Calculated properties

PBE gives the (100) surface of Sc2InN3 (space group C2/m) (20.4 Å film) (remark: doubtful: it includes the strain energy of another functional's geometry) a surface energy of 0.9 J/m2.